DFT results

- Si2CN4 (Aea2), Ta on C's site: DD-RSH-CAM distance from the Ta atom to its nearest neighbour, N (charge +2) 1.75 Å, displacement of the Ta atom from the lattice site (charge +2) 1.97 Å, distance from the Ta atom to its nearest neighbour, N (charge +1) 1.77 Å, displacement of the Ta atom from the lattice site (charge +1) 1.20 Å, distance from the Ta atom to its nearest neighbour, N (charge -1) 1.83 Å, displacement of the Ta atom from the lattice site (charge -1) 1.21 Å